Crystal & Symmetry & Case & Method & Remark & Result & observed \\
\hline
BaSrTi$_2$O$_6$ (BST50) & Fm$\bar{3}$m & - & HSE03 & - & theoretical bandgap energy 2.94 eV & Ba0.5Sr0.5TiO3 (alloy, Pm-3m): optical gap 3.2 eV (film, spin-coated at 8000 rpm on Si(100), annealed 850 C, reflectance Tauc plot) \\
Ti4Si3Ge & P2/m & - & PET-MAD-S 1.6 (machine-learned potential) & - & formation energy -0.52 eV per atom & - \\
CaSrTi2O6 & P4mm & - & PBEsol & doubtful: it includes the strain energy of another functional's geometry & formation energy -3.19 eV per atom & - \\
Mg3NiGe2O8 & P-3m1 & - & r2SCAN & - & total magnetic moment per atom 0.00 Bohr magnetons per atom & - \\
ZnGaAlSe4 & I-4 & - & r2SCAN & - & a 5.568 Å; length of lattice vector c 10.94 Å; density 4.683 g/cm³; nearest-neighbor distance averaged over all atoms 2.415 Å & - \\
AgTlI$_2$ (silver thallium iodide) & I4/mcm & - & PBEsol & - & theoretical lowest direct band-gap energy E$_{dir}$ 1.230 eV & - \\
O$_8$SiTiZr$_2$ & I$\bar{4}$m2 & - & MACE-MPA-0 (machine-learned potential) & - & compression modulus 194 GPa & - \\
WTiMoS6 & - & sheet, -1% uniaxial strain in its plane, at right angles to a shortest lattice vector & optB86b-vdW & - & ionization potential (IP) 6.27 eV & - \\